DFT results

## magnesium monoxide [Fm-3m], N_O, charge 0, spin 1/2, about D3d symmetry, nucleus: O with 6 Mg at 2.10 Å, 5.94 Å from the atom with the most spin, mean of 6 alike
PBEsol on HSE06 geometries results
isotropic part of the ¹⁷O hyperfine tensor: -0.30 MHz
¹⁷O axial hyperfine parameter b with A∥ = a + 2b: -0.52 MHz
quadrupolar coupling constant χ of oxygen-17: -0.09 MHz
local spin population from Voronoi analysis: 0.003 electrons

## reactant complex of the gas-phase oxidative addition Rh(acac) + CH3OH → RhH(CH3O)(acac), triplet; acac: acetylacetonate
PBE0-D3(BJ)//ωB97X-D3(BJ) results
remark: not checked against measurements; a ground state's spin is unsure
relative enthalpy at 298 K (vs. separated reactants): -66.5 kJ/mol

## Ti at the Σ11 (113)[1-10] symmetric tilt grain boundary in fcc Rh, one solute atom per 0.84 nm²
RPBE results
remark: only its sign in r2SCAN was checked against measurements
Rice-Wang strengthening energy per solute atom (positive = strengthening, negative = embrittling), solute in its most stable site on either fracture surface: -0.06 eV

## gaseous Ir(chd), name: (1,3-cyclohexadiene)iridium
ωB97M-V//ωB97X-D3(BJ) results
remark: not checked against measurements
IP_vert: 6.11 eV
ionization energy (adiabatic): 5.97 eV
EA (vertical): 0.49 eV
adiabatic electron affinity EA_ad: 0.69 eV
E(neutral) − E(anion) at the anion's equilibrium geometry: 0.77 eV

## freestanding (100)-oriented rutile TiO2 (P42/mnm) film 6 cation layers thick, (2×2) surface cell of 54 Å², 3 H2O adsorbed per side
r2SCAN+rVV10 results
remark: this method missed its lab check
surface energy γ (mean of both faces, relative to the crystal and free H2O at 0 K): 0.0 J/m²
[E(slab + n H2O) − E(bare slab) − n E(H2O)]/n: -1.257 eV

## the (21-32) twin boundary in hcp Hf
RPBE results
remark: not checked against measurements; may depend on the cell's size; the boundary is a wide layer
work of separation: 2.69 J/m²

## atomistic model 2 of SiO2 on the (001) surface of silicon, Si atom (bonded to 3 O at 1.61 to 1.63 Å and 1 Si at 2.33 Å; 3.1 Å from the defect's centre; 0.6 Å into the amorphous SiO2 from the interface) at a Si dangling bond (backed by three O) (charge 0; spin moment 1 μB; 2.6 Å into the amorphous SiO2 from the interface) in a stack
HSE06 ΔSCF results
remark: atoms' shifts narrowly missed their lab check; one small model of the interface; the mean of any spin-split line; the frozen core made Si's shifts 12% too large in test molecules
change in the same atom's Si 2p binding energy on introducing the defect: 0.00 eV

## reaction SbH2Cl(g) → SbHCl(g) + H(g)
CCSD(T)//ωB97X-D3(BJ) results
remark: not checked against measurements
BDE at 0 K: 2.69 eV

## clean C54-TiSi2(001) slab, surface Si atom (bonded to 2 Si and 3 Ti, and to F of the adsorbate; level with the adsorbate-free surface's top heavy atom; one of 2 alike) beside reacted octafluorocyclobutane (split into F (on Ti), C4F5 (on Ti) and 2 × F (on Si and Ti)), coverage = 0.64/nm2
RPBE ΔSCF on r2SCAN+rVV10 geometries results
remark: its lab check passed, but had no case like this; the thin slab distorts; the surface is metastable, as it has a lower form; other products may be lower
Si 2p3/2 core-level binding energy relative to EF (calibrated against one experimental peak): 100.05 eV
silicon 2p3/2 core-electron binding energy shift (ΔCEBE) from the same level in the substrate: 0.97 eV

## beta-gallium sesquioxide [C2/m], (C_O–C_O) defect complex, ground-state structure at each charge state q
r²SCAN results
remark: not checked against measurements
lowest principal value of the force dipole tensor at defect charge q = +2, Fermi level at the top of the valence band (positive when it dilates the crystal): 2.2 eV
P2 (principal elastic dipole components ordered P1 ≤ P2 ≤ P3, positive = expansive), q = +2, EF = E_VBM: 12.0 eV
highest elastic dipole principal value for the defect with charge +2, Fermi level at the top of the valence band (expansion positive): 17.9 eV

## iron–zirconium neutral-atom pair in isolation, lowest electronic state found, unrestricted calculation
scalar-relativistic r2SCAN results
net number of unpaired spins at a separation of 0.25 Å: 0.00
net number of unpaired spins at a separation of 0.3 Å: 2
net number of unpaired spins at a separation of 0.35 Å: 2
net number of unpaired spins at a separation of 0.4 Å: 2
net number of unpaired spins at a separation of 0.45 Å: 2
net number of unpaired spins at a separation of 0.5 Å: 2

## Ce substituting for Al at the 180° domain wall on (10-10) in wurtzite AlN, IDB* boundary (zigzag), defect carrying charge +1, sheet density of one defect per 93 Å²
r2SCAN on r2SCAN+rVV10 geometries results
remark: not checked against measurements; uncorrected for its images' field, which can attract the wall
defect binding energy at the domain wall, where positive values favour binding: 0.063 eV
magnitude of the defect energy difference between the two domains: 0.000 eV

## underdense amorphous InGaZnO4 of density 5.24 g/cm³, In atom (bonded to 6 O at 2.12 to 2.36 Å), sample 2, generated by quenching, no defect introduced
LAK on r2SCAN geometries results
remark: such values missed their lab check, which had only other elements; a learned potential made the glass
QCC C_Q for In-115: 98 MHz

## silicon at the Σ11 [1-10](113) symmetrical tilt grain boundary in body-centered cubic molybdenum, segregant areal density 1.01 nm^-2
GGA-PBEsol results
remark: the same calculation in r2SCAN missed its lab check
segregation energy at the most stable site, relative to the most stable site in bulk Mo (negative = bound): -1.25 eV

## pristine monoclinic HfO2(-111), N atom (bonded to 2 H and C, and to Hf of the surface; donating an H bond to O) of intact adsorbed aniline, coverage = 0.76/nm2
HSE06 ΔSCF on r2SCAN+rVV10 geometries results
remark: its lab check passed, but had no case like this
N 1s binding energy (referenced to the vacuum level of the adsorbate-free surface, calibrated to one measured line): 405.47 eV

## shorted PbTiO3 FeCAP (P4mm phase, (001) orientation) with IrO2-terminated SrIrO3(001) on both sides, thickness 17 cation planes, terminated by PbO, SrIrO3 in the cubic perovskite structure strained to match the ferroelectric, abrupt junctions, single-domain state
LDA on r2SCAN+rVV10 geometries results
remark: the same calculation in HSE06 missed its lab check; a band edge is near the Fermi level in r2SCAN+rVV10, so carriers may spill into the film
φBn at the interface where P points from the electrode into the film: 0.85 eV
conduction-band offset from the electrode Fermi level (P toward the interface): -0.11 eV
Φp (P pointing away from the interface): 0.75 eV
hole Schottky barrier height with polarization pointing toward the interface: 1.70 eV

## the gas-phase reaction RuCpEt(CO)2 + HF → RuEtF(CO)2 + CpH
transition-state theory on r2SCAN-D4//PBE0-D3(BJ) results
remark: not checked against measurements; the saddle lies below the separated products; the barrier from the reactants' complex may be much higher
log10 of the pseudo-first-order rate coefficient (s⁻¹) at 200 °C under 100 Pa of the co-reactant: -4.9
log10 of the pseudo-first-order rate coefficient (s⁻¹) at 300 °C under 100 Pa of the co-reactant: -3.6
log10 of the pseudo-first-order rate coefficient (s⁻¹) at 400 °C under 100 Pa of the co-reactant: -2.7

## the gas-phase ion-pair formation e⁻ + OsO4 → OsO3⁺ + O⁻ + e⁻
CCSD(T)//ωB97X-D3(BJ) results
remark: not checked against measurements; some of this molecule's thresholds have a large triples correction
reaction threshold energy from thermochemistry at 0 K: 14.16 eV

## bare (110) face of tungsten, reaction PhCOOH → C7H5O2* + H* (by O-H scission; PhCOOH = benzoic acid), surface cell area 1.13 nm², p = 10 Pa
transition-state theory on r2SCAN+rVV10 results
remark: this method missed its lab check on sticking probabilities
log10 of the net turnover frequency in s⁻¹ at 150 °C, neglecting competing reactions: 4.4
log10 of the net turnover frequency in s⁻¹ at 250 °C, neglecting competing reactions: 4.3
log10 of the net turnover frequency in s⁻¹ at 350 °C, neglecting competing reactions: 4.3
log10 of the net turnover frequency in s⁻¹ at 450 °C, neglecting competing reactions: 4.2

## bare (0001) face of ruthenium, reaction HfCl4 → HfCl3* + Cl* at a full inhibitor layer of 1,3-dimethylimidazol-2-ylidene (bound by IMe → C5H7N2* + ½ H2; 3.8 per nm²), surface cell area 1.57 nm², p = 10 Pa
transition-state theory on optB88-vdW//r2SCAN+rVV10 results
remark: not checked against measurements; an unconfirmed saddle; with estimated vibrations
activation energy of the reaction from the adsorbed state, from the local Arrhenius slope at 250 °C: 2.04 eV
decadic logarithm of the rate coefficient in s⁻¹ for reaction out of the adsorbed state at 250 °C: -7.6
base-10 logarithm of the reverse rate coefficient in s⁻¹ at 250 °C: 6.7
log10 of the forward rate per site in s⁻¹ at 250 °C, ignoring the reverse reaction: -15.0

## single As_Si defect 3.1 Å beneath the Si-terminated PtSi(011) surface, indexed with b < a < c
rev-vdW-DF2 results
remark: this method missed its lab check on pure metals
substitution energy E_sub with AsH3 gas minus 3/2 H2 as the As reservoir and solid Si as the Si reservoir: 0.45 eV
energy change on moving the impurity to this site from an equivalent site 5.1 Å below the surface: 0.12 eV

## ZrO2 in non-crystalline form, reaction Zr-O + NH3 → Zr-NH2 + H-O of one molecule with one Zr-O bond, in the pre-reaction complex at one representative 2.05 Å Zr–O bond, attacked Zr coordinated by 7 O, leaving O by 3 Zr at 98° and 140° to that bond
r2SCAN+rVV10 results
remark: a learned potential made the glass; other bonds change too
Zr–O distance (attacked atom to leaving atom): 2.08 angstrom
distance of the molecule's nitrogen atom from the attacked zirconium atom: 2.99 angstrom
interatomic distance between the reacting molecule's N and the migrating H: 1.02 angstrom
r(leaving O···transferred H): 3.67 angstrom

## RhCl(CO)2 adsorbed on Si-terminated MnP-type RhSi(011) (axes b < a < c)
RPBE//rev-vdW-DF2 results
remark: the same calculation in rev-vdW-DF2 missed its lab check on binding energies
harmonic Gibbs free energy of adsorption at 10 Pa and 200 °C: -0.57 eV
harmonic Gibbs free energy of adsorption at 10 Pa and 300 °C: -0.28 eV
harmonic Gibbs free energy of adsorption at 10 Pa and 400 °C: 0.01 eV

## ordered Ga0.125Al0.875N [Cm], Sb_Al, ordered compound, not a random alloy, Wyckoff site 4b, 4 × N at d_avg = 1.89 Å
DD-RSH-CAM results
remark: a further charge may be stable
highest stable defect charge state: 2 e
lower limit of the stable charge states: -2 e